Simulation summary

* A-type La2O3, vanadium substitutional on La, 1 in 18: DFT-HSE06 (remark: doubtful) computed widest gap near the Fermi level 3.175 eV; vs observed: undoped La2O3 (P-3m1): band gap 6.0 eV